Calculated properties

[GW (G0W0 from r²SCAN)] TeSe2 (space group C2/m), sheet, 4 layers: theoretical min. direct gap = 1.551 eV
[HSE] CdGeN2, (010) film, about 14 Å thick (on the ordered crystal's own axes), with Zn for the outermost Cd: theoretical min. direct gap = 2.258 eV
[WC] ordered PtSe₀.₂₅S₀.₇₅ (space group Pm-3m, No. 221) (remark: doubtful: it includes the strain energy of another functional's geometry): PtS–PtSe mixing energy (Fm-3m endmembers as reference) = 28.19 meV per atom
[r²SCAN+rVV10] NiSe(0001) surface (space group P6₃/m, No. 176), 3.7 Å film: electron affinity χ = 5.03 eV
[HSE] ordered AgCl₀.₅Br₀.₅ (space group I-42d, No. 122): theoretical bandgap energy = 2.41 eV
[r²SCAN] A15 Ta₃Au (space group Pm-3n, No. 223), scandium-on-tantalum substitution, 1 in 24: energy of substitution = -0.51 eV
[PET-OMat-S (machine-learned potential)] SnSi₂Ge₃ (space group Pm, No. 6): bulk elastic modulus = 60 GPa
[GGA-PBEsol] TaPd₃(0001) surface (space group P6₃/mmc, No. 194), 11.5 Å film: DOS near EF (about ±0.2 eV) = 0.560 states/eV per atom